DFT results

| compound | symmetry | system | theory | remark | formation energy [eV] |
|---|---|---|---|---|---|
| RuCoGaSi | F-43m | neutral Ru-on-Co antisite, 32-atom cell, from the pure elements | PBEsol | - | -0.56 |
| Ti5Rh3 | P63/mcm | neutral Rh vacancy, 32-atom cell, Ti-rich | SCAN | doubtful: it includes the strain energy of another functional's geometry | 1.52 |
| Cl1 N3 Pb1 | No. 11 | neutral missing N atom (site 1 of 3), 40 atoms per supercell, pure elements as reference | r²SCAN | - | 0.18 |
| Bi1 Ni2 Y5 | No. 69 | neutral missing Bi atom, 32 atoms per supercell, pure elements as reference | PET-OMat-S (machine-learned potential) | - | 2.76 |
| ZrNb3CN3 | P3m1 | neutral C-on-N antisite (site 1 of 3), 32-atom cell, from the pure elements | r²SCAN+D3(BJ) | - | 1.48 |
| Al4 Co1 Ni1 Ru2 | No. 123 | neutral missing Ru atom (site 2 of 2), 32 atoms per supercell, pure elements as reference | HSE06 | doubtful: it includes the strain energy of another functional's geometry | 2.11 |
| Ba2 Bi1 Ca2 O1 P1 | No. 107 | neutral missing P atom, 35 atoms per supercell, pure elements as reference | vdW-DF2 | doubtful: it includes the strain energy of another functional's geometry | 4.01 |
| Cs2 Ge1 I4 | No. 139 | neutral missing I atom (next to 1 Ge), 35 atoms per supercell, pure elements as reference | PET-OMat-S+D3(BJ) (machine-learned potential) | - | 2.01 |
| Cu2 Pd1 Sn1 | No. 31 | neutral Pd on the Sn site, 32 atoms per supercell, pure elements as reference | r²SCAN | - | 0.17 |
| Ni1 S6 Ta2 | - | neutral missing Ta atom in a sheet, 27 atoms per supercell, pure elements as reference | HSE06 | doubtful: it includes the strain energy of another functional's geometry | 7.07 |
| TaIrZn2 | I-4m2 | neutral Ir-on-Zn antisite (site 2 of 2), 32-atom cell, from the pure elements | r²SCAN | - | -0.42 |
| NbWCrMn | F-43m | neutral Mn vacancy, 32-atom cell, from the pure elements | PBEsol | - | 2.36 |
| Sb1 Se3 Si1 | - | neutral missing Se atom in a sheet, 30 atoms per supercell, pure elements as reference | PET-OMAD-S (machine-learned potential) | - | 1.83 |
| Ta2MoN3 | P-62m | neutral Ta-on-Mo antisite, 36-atom cell, from the pure elements | HSE06 | doubtful: it includes the strain energy of another functional's geometry | -2.76 |
| Mo5Cr4 | I4/mmm | neutral Cr vacancy, 27-atom cell, Cr-rich | OFR2 | doubtful: it includes the strain energy of another functional's geometry | 2.85 |
| YScCu2O2Se2 | P4mm | neutral Cu-on-Se antisite (site 2 of 2), 32-atom cell, from the pure elements | PET-OMat-S (machine-learned potential) | - | 2.96 |
| C3 Mo1 Si1 Ti1 | No. 156 | neutral C on the Mo site (site 1 of 2), 48 atoms per supercell, pure elements as reference | WC | doubtful: it includes the strain energy of another functional's geometry | 1.54 |
| Rh3PtGa2 | P2/m | neutral Rh vacancy (12-fold site), 24-atom cell, from the pure elements | PBEsol | - | 1.31 |
| Na5GaGe2 | P21/m | neutral Na vacancy (13-fold site), 32-atom cell, from the pure elements | LDA | doubtful: it includes the strain energy of another functional's geometry | 1.06 |
| ordered Cd$_{0.875}$Zn$_{0.125}$S | No. 44 | neutral Li in an interstitial position, 32 atoms per supercell, pure elements as reference | r²SCAN+D4 | doubtful: it includes the strain energy of another functional's geometry | -0.57 |
| α-OsP4 | P21/c | neutral P vacancy (next to 2 Os and 2 P), 30-atom cell, P-rich | SevenNet-0 (machine-learned potential) | - | 1.45 |
| Cd6 S1 Se5 | No. 65 | neutral H in an interstitial position, 24 atoms per supercell, pure elements as reference | PET-MAD-S 1.6 (machine-learned potential) | - | 0.60 |
| Se3 Te4 Y8 Zn1 | No. 166 | neutral Zn on the Y site (next to 2 Se, 3 Te and 1 Zn), 32 atoms per supercell, pure elements as reference | r²SCAN+SOC | doubtful: it includes the strain energy of another functional's geometry | 2.18 |
| Mo8 Pt3 W1 | No. 10 | neutral missing Pt atom (next to 12 Mo), 24 atoms per supercell, pure elements as reference | MACE-MPA-0 (machine-learned potential) | - | 4.15 |
| Ga5 Mg2 | No. 139 | neutral Ga on the Mg site, Mg-rich limit, 28-atom supercell | HSE06 | doubtful: it includes the strain energy of another functional's geometry | 1.05 |
| Al6 Co1 Ni4 Rh1 | No. 25 | neutral missing Ni atom (site 4 of 4), 24 atoms per supercell, pure elements as reference | r²SCAN | - | 1.07 |
| ordered In$_{0.25}$Ga$_{0.75}$P$_{0.375}$As$_{0.625}$ | No. 1 | neutral In on the Ga site (site 3 of 6), 32 atoms per supercell, pure elements as reference | r²SCAN | - | 0.35 |
| In1 Na3 O8 P2 | No. 12 | neutral He in an interstitial position, 42 atoms per supercell, pure elements as reference | OFR2 | doubtful: it includes the strain energy of another functional's geometry | 0.61 |
| Hf2CoNiSi2 | R3m | neutral Ni-on-Si antisite (next to 3 Co and 1 Ni), 24-atom cell, from the pure elements | HSE06 | doubtful: it includes the strain energy of another functional's geometry | 1.99 |
| Ir4 Sc1 Y3 | No. 123 | neutral O in an interstitial position, 32 atoms per supercell, pure elements as reference | HSE06 | doubtful: it includes the strain energy of another functional's geometry | -2.96 |
| Pb4 S5 Sn1 | No. 12 | neutral missing Pb atom (site 1 of 2), 30 atoms per supercell, pure elements as reference | SCAN+rVV10 | doubtful: it includes the strain energy of another functional's geometry | 1.50 |
| Hf1 Nb1 Ta1 | No. 156 | neutral Hf on the Nb site, 27 atoms per supercell, pure elements as reference | r²SCAN | - | 0.23 |